compound  case  functional  remark  result
reaction Ru(cyclo[CH2CHCHCHCHCH])(PhEt)* → Ru(PhEt)* + cyclo[CH2CHCHCHCHCH]* on Ru(0001)  PhEt: ethylbenzene  RPBE//rev-vdW-DF2  the saddle has no imaginary mode on a rigid slab; the barrier may be far too high, as the path may not begin at the reactant's lowest pose; DFT didn't follow the whole path  activation barrier from the adsorbed reactant 0.91 eV
amorphous HfO<sub>2</sub> (6.7 F nm⁻²)  top Hf atom (originally bonded to 5 F and 1 O) carrying 4 Cl (the surface has 4 F fewer), 1.19 nm^2 surface supercell  r2SCAN+rVV10  a state may be metastable; one patch of a glass that a learned potential made; the surface is metastable, as it has a lower form  Bader charge of the Hf atom 2.65 e; total Bader charge of the ligands -2.67 e; outward displacement of the Hf atom 0.31 Å; length of the Hf atom's shortest bond to the surface 1.98 Å; number of the Hf atom's remaining bonds to the surface 3